First-principles data

Calculations on the gas-phase dissociative ionization e⁻ + TiCl2(NMe2) → TiCl2 + NMe2⁺ (rearranged) + 2 e⁻ with B2GP-PLYP-D3(BJ)//ωB97X-D3(BJ) (remark: not checked against measurements) yield a reaction threshold energy from thermochemistry at 0 K of 9.27 eV.
Calculations on a pair made of an O interstitial and Si at the La position in hexagonal La2O3 (charge state -1, at the O site coordinated by 4 La at 2.37–2.45 Å) with r²SCAN (remark: such values missed their lab check) yield an O 1s binding energy shift relative to defect-free bulk in the initial-state approximation (single atom 1.6 Å from the defect centre) of 0.28 eV, an initial-state EB(defective) − EB(pristine) for O 1s, averaged over 2 atoms 1.7 Å from the defect center of 0.30 eV, an O 1s binding energy shift relative to defect-free bulk in the initial-state approximation (single atom 2.4 Å from the defect centre) of -0.33 eV, an O 1s binding energy shift relative to defect-free bulk in the initial-state approximation (single atom 2.6 Å from the defect centre) of -0.43 eV, an initial-state O 1s BE shift vs. pristine bulk (one atom at 3.9 Å from the defect center, lower-valued of 2 distinct environments there) of -0.48 eV and a mean O 1s BE shift vs. defect-free bulk in the initial-state approximation (2 atoms 3.9 Å from the defect centre, higher-valued of 2 groups at this distance) of -0.39 eV.
Calculations on S on O's site next to Sn on Hf's site in monoclinic HfO2 in P21/c (charge +2, on the O site with 3 Hf at 2.04 to 2.14 Å) with r²SCAN yield a Bader charge on a single O atom at 3.0 Å from the defect centre of -1.18 e, a Bader charge on a single O atom at 3.2 Å from the defect centre of -1.30 e, a Bader charge on a single O atom at 3.3 Å from the defect centre of -1.35 e, a Bader charge on a single O atom at 3.7 Å from the defect centre of -1.33 e, an average Bader charge of 2 O atoms 3.8 Å from the defect center of -1.33 e and a Bader charge on a single Hf atom at 3.9 Å from the defect centre of 2.62 e.
Calculations on interstitial H near the interface of HfO2 on GaAs(110) (0.0 Å into the GaAs from interface 2, the lower (110) face of GaAs against HfO2, bonded to 1 H at charge +1, bonded to 1 Hf at charge -1) with TASK (remark: one site in one model; the defect moves or rebonds away from this site; the same calculation in HSE06 missed its lab check) yield a +1/-1 trap level above the GaAs valence band edge of 0.80 eV.